DFT results

r2SCAN run on bcc Mo Σ5 (210)[001] symmetrical tilt grain boundary with Re impurity, substitutional at the most open Mo site, one solute per 0.89 nm² (remark: this method missed its lab check) finished: segregation energy relative to a substitutional site in bulk Mo (negative = favorable segregation) = 0.07 eV
r2SCAN run on Si at the coincidence interface of Mo(110) with Ti-terminated TiN(111), substituting on the most open Mo site, one solute atom per 0.98 nm², matched at 14:13 surface cells, rotated by 0.8°, TiN strained by 0.2% and -2.7% (remark: not checked against measurements; an idealized interface, with no sites tried inside the TiN) finished: segregation energy relative to a substitutional site in bulk Mo (negative = favorable segregation) = -0.30 eV
RPBE run on interfacial Ti in the Mo(110)/N-TaN(0001) coincidence interface (N-terminated TaN, WC structure type), interfacial solute density of one atom per 1.05 nm², 15:14 surface cells in coincidence at 0.4°, TaN side strained by 1.4% and -0.7% (remark: not checked against measurements; an idealized interface, with no sites tried inside the TaN) finished: energy change on moving the solute from a substitutional site in bulk Mo to the most stable segregation site = -0.91 eV
r2SCAN run on Cl at the coincidence interface of Mo(110) with β-Si3N4(0001), most stable interstitial site, one solute atom per 1.05 nm², matched at 15:2 surface cells, rotated by 19.5°, Si3N4 strained by 3.6% and 1.5% (remark: not checked against measurements; an idealized interface, with no sites tried inside the Si3N4) finished: segregation energy relative to a substitutional site in bulk Mo (negative = favorable segregation) = -3.41 eV